Simulation summary

compound & case & method & remark & result \\
\hline
amorphous ternary oxide containing indium and gallium in a mole ratio of 1 to 5 & Ga atom (bonded to 4 O; 3.61 Å from the defect) at an O vacancy holding one H (charge -1; as H on metal; the missing O was bonded to 1 In and 2 Ga; nearest metals Ga at 1.3 Å, Ga at 1.8 Å, In at 2.4 Å, Ga at 3.1 Å and Ga at 3.6 Å) & r²SCAN & such values missed their lab check; a learned potential made the glass; the structure isn't a minimum in HSE06; it may ionize in a larger cell; metals trap two of the electrons, and in HSE06 such forms are almost never as stable as charge +1 & C_Q (e²qQ/h) of ⁷¹Ga 12.0 MHz; asymmetry η$_{Q}$ of the quadrupole coupling tensor 0.60 \\
amorphous ternary oxide containing gallium and zinc in a mole ratio of 5 to 1 & Ga atom (bonded to 4 O; to 5 O without the defect; 3.66 Å from the defect) at an O vacancy (charge 0; the missing O was bonded to 3 Ga and 1 Zn; nearest metals Ga at 1.4 Å, Ga at 1.8 Å, Zn at 2.6 Å, Ga at 2.8 Å and Ga at 3.5 Å) & LAK on r2SCAN geometries & such values missed their lab check; a learned potential made the glass; includes a lasting rearrangement of the glass & C_Q (e²qQ/h) of ⁷¹Ga -22.4 MHz \\
amorphous In-Ga-Zn oxide (In:Ga:Zn = 2:3:1) & Ga atom (bonded to 5 O; to 6 O without the defect; 2.31 Å from the defect) at an O vacancy holding one H (charge -1; as H on metal; the missing O was bonded to 2 In and 2 Ga; nearest metals In at 1.6 Å, In at 2.1 Å, Ga at 2.2 Å, Ga at 2.3 Å and Zn at 3.4 Å) & HSE06 on r2SCAN geometries & such values missed their lab check; a learned potential made the glass; metals trap two of the electrons, and in HSE06 such forms are almost never as stable as charge +1 & C_Q (e²qQ/h) of ⁷¹Ga 17.7 MHz \\
amorphous ternary oxide containing indium and gallium in a mole ratio of 1 to 2 & Ga atom (bonded to 4 O at 1.81 to 1.87 Å), defect-free, melt-quenched sample 7 & HSE06 on r2SCAN geometries & such values missed their lab check; a learned potential made the glass & C_Q (e²qQ/h) of ⁷¹Ga -15.8 MHz \\